Simulation summary

compound  symmetry  system  method  As off-site displacement Δr [Å]
beta-Si3N4  P63/m  As on N's site, 6h N site, charge -2, As relaxed off the site  DFT-r2SCAN  0.96